According to vdW-DF2, HfZrTiN3 (#156) (+3% (0001) biaxial strain) (remark: doubtful: the k-mesh, or the interpolation on it, may be too coarse) has an electronic density of states near the Fermi level (within about 0.2 eV) of 0.367 states/eV per atom.
According to DFT-PBEsol, wurtzite ZnS (P63mc) has a relative total energy (R3m phase taken as zero) of 2.01 meV atom⁻¹.
According to DFT (LDA), Ag2Cu2PCl (#99) has a lattice parameter along the a axis of 4.037 Å, a lattice parameter c of 5.801 Å, a ρ of 7.188 g/cc and a mean nearest-neighbor separation of 2.400 Å.
According to DFT-PBE, GaAl2Sb2As (#44) has a B_0 of 52 GPa.
At the Stillinger-Weber (force field) level, ordered ZnSe0.5Te0.5 (#156) (+1.5% (11-20) biaxial strain) shows a strain energy of 4.439 meV atom⁻¹ and an average in-plane stress (σ_xx + σ_yy)/2 (tensile > 0) of 1.830 GPa.
According to PET-OMat-S (machine-learned potential), Hf4ZrNbN6 (P3m1) has a c44 of 173.4 GPa, a ν_H of 0.276, a longitudinal acoustic velocity (polycrystalline average) of 6.074 km s⁻¹, an isotropic aggregate V_S of 3.378 km s⁻¹ and a Debye temperature from elastic constants of 494.2 K.
At the DFT-PBE level, eitelite Na2MgC2O6 (under 5 GPa) (remark: doubtful) shows a hole conductivity effective mass (directional harmonic mean) of 6.220 m0.
At the MACE-MPA-0 (machine-learned potential) level, Ba2TiTaO6 (#123) ((001) plane strained biaxially by -2.25%, remaining dimensions unchanged) shows a strain energy of 18.36 meV atom⁻¹ and an average in-plane stress (σ_xx + σ_yy)/2 (tensile > 0) of -10.11 GPa.
According to DFT-PBE, Sb2V2P3Cl3 (#25) (under 2 GPa) has a magnetization M of 0.37 Bohr magnetons per atom.
According to DFT-PBEsol, Ga2Al2N3Sb (#6) (-1.5% (001) biaxial strain) has a mean atomic volume of 14.4 Å3/atom.
At the DFT-PBEsol level, Ti7NiSi8 (#6) shows an electronic density of states near the Fermi level (within about 0.4 eV) of 0.577 states/eV per atom.
According to PBE+D3, Al3PAsSb (#156) (remark: without LO-TO splitting) has a highest phonon wavenumber at q = 0 (without LO–TO splitting) of 426 cm⁻¹.
According to DFT-PBE, hP12-WB2 (P63/mmc) (-1% biaxial strain in the (10-10) plane) has an electronic density of states near the Fermi level (within about 0.4 eV) of 0.272 states/eV per atom, a strain energy of 4.502 meV atom⁻¹ and an average in-plane stress (σ_xx + σ_yy)/2 (tensile > 0) of -7.751 GPa.
According to Stillinger-Weber (force field), ordered Cd0.875Hg0.125S (#8) has a B_0 of 62 GPa.
At the DFT-PBE level, InGaO3 (R3c) (+3% biaxial strain in the (11-20) plane) shows a strain perpendicular to the (11-20) plane of -2.320 %.
At the DFT (r2SCAN) level, sodium iodide (NaI) (#225) (-4.5% uniaxial deformation along [111]) shows a calculated energy band gap of 4.30 eV. Measurements on unstrained NaI (Fm-3m) find a band gap of 5.9 eV.